Computed values

clean Mo(110) surface, reaction HfCp(NMe2)3 → C11H22HfN3* + H* (by C-H scission; HfCp(NMe2)3 = (cyclopentadienyl)tris(dimethylamido)hafnium), 1.12 nm² cell by RPBE//r2SCAN+rVV10 (remark: r2SCAN+rVV10 missed its lab check on barriers; crowded by its periodic images) => activation energy E<sub>a</sub> referenced to the adsorbed state 0.47 eV, TS energy relative to separated reactants 0.84 eV
SiO<sub>2</sub>(101) surface (α-cristobalite) bearing 4.9 OH/nm² as single silanols, reaction O-Hf(NEt2)3* + H2O + H2O → O-Hf(NEt2)2(OH)* + HNEt2 + H2O (co-reactant's ligand exchange; following O-H* + Hf(NEt2)4 → O-Hf(NEt2)3* + HNEt2; the grafted Hf is bonded to one O and one OH of the surface), 1.63 nm² cell by HSE06-D3(BJ)//r2SCAN+rVV10 (remark: r2SCAN+rVV10 missed its lab check on barriers; a barrierless path may exist; a higher saddle may lie on the way; a lower path may exist) => E<sub>a</sub> (relative to the adsorbed state) 0.58 eV, transition state energy with respect to the isolated reactants -0.56 eV